DFT results

| formula | symmetry | system | theory | remark | result |
|---|---|---|---|---|---|
| CaGeSiO5 | C2/c, No. 15 | N_O center, 8f (0.19, 0.43, 0.91) | DD-RSH-CAM | - | transition level ε(0/−1) measured from the VBM 3.91 eV; transition level ε(0/−1) measured down from the CBM 3.77 eV |
| InSiTe3 | P-31m, No. 162 | I_Te center | hybrid DFT (HSE06) | further charges may be stable | transition level ε(+1/0) measured from the VBM 0.94 eV; transition level ε(+1/0) measured down from the CBM 0.02 eV |